Task: estimate the r2SCAN result for cubic Li₄Y₃Ni₄Sb₄ in P4̄3m, #215.
Answer: density 6.37 g/cm3, decomposition energy (negative if stable) 130 meV/atom, cohesive energy of the solid 3.86 eV per atom and N(EF) 0.29 per eV per atom

Q: What does r²SCAN+rVV10 give for tetragonal LiAgBr₂ in I4̄2d, #122?
A: The density is 4.26 g/cm3, the decomposition energy (negative if stable) is 45 meV/atom and the cohesive energy of the solid is 2.98 eV per atom.

Task: estimate the r2SCAN result for tetragonal CaPtSi in I4₁md, #109.
Answer: density 7.02 g/cm3, cohesive energy of the solid 5.19 eV per atom and N(EF) 0.404 per eV per atom

Q: What does r²SCAN+rVV10 give for hexagonal Nb₃AsI₆ in P6̄, #174?
A: The density is 5.40 g/cm3, the decomposition energy (negative if stable) is 14 meV/atom and the cohesive energy of the solid is 3.87 eV per atom.